Q: What does DD-PBE0 on HSE06 geometries give for substitutional antimony on the aluminum site (Sb_Al) in alpha-alumina (R-3c) (charge -3, spin 1/2, about C1 symmetry, nucleus: Al with 6 O at 1.82 to 1.99 Å, 4.65 Å from the atom with the most spin) (remark: this charge is never the stable one)?
A: The quadrupole coupling eQVzz/h of ²⁷Al is -4.16 MHz and the net spin on the atom (in its Voronoi cell) is 0.007 electrons.